Simulation summary

Crystal  Space group  Case  Theory  Remark  Result
Sc4AsTe3Se  Cm  -  PET-OMAD-S (machine-learned potential)  -  volume 24.7 A^3/atom
CoSb₂O₃Br₂  -  Pb atom occupying a Sb lattice site in a sheet, x_Pb = 25%  rev-vdW-DF2  not the ground state  net spin magnetic moment per cell 7 μ_B; largest atomic spin magnetic moment 2.676 μ_B
Ca2Mg5Y  I4/mmm  neutral Ca interstitial, 32-atom cell  LDA  -  DOS within ~0.4 eV of E_F 0.655 states/eV per atom
Zr₂PdNiCu₂Ga₂  P4̄m2, no. 115  neutral Zr-site vacancy, 32-atom supercell, referenced to the pure elements  optB88-vdW  doubtful: it includes the strain energy of another functional's geometry  ΔE_f 0.61 eV